Computed values

| compound | system | theory | remark | result |
|---|---|---|---|---|
| pristine Mo(110) | Cl atom (in Cl3Ta; bonded to Ta) of reacted TaCl5 (split into Cl3Ta (on Mo) and 2 × Cl (on Mo)), at a coverage of 0.89/nm² | r2SCAN ΔSCF on r2SCAN+rVV10 geometries | not checked against measurements; other products may be lower; a charge-transfer final state, so the main line may lie higher | ΔEB(Cl 2p3/2) + Φ(adsorbate-free surface), relative to the average over 5 Cl bonded to Ta in gaseous TaCl5 -2.68 eV; final-state (screening) part of the Cl 2p3/2 shift (relative to Cl bonded to Ta in gaseous TaCl5, a mean over 5 such atoms, after adding the adsorbate-free surface's work function) -2.06 eV |
| clean amorphous HfO2 surface | Cl atom (in Cl3Hf; bonded to Hf; Cl-Hf 2.35 Å) of reacted HfCl4 (split into Cl3Hf (on Hf and O) and Cl (on Hf)), at a coverage of 0.84/nm² | HSE06 ΔSCF on r2SCAN+rVV10 geometries | not checked against measurements; one small patch, and a learned potential made the glass; other products may be lower | chemical shift ΔEb of the chlorine 2p3/2 binding energy relative to chlorine bonded to hafnium in HfCl4 vapour -2.37 eV |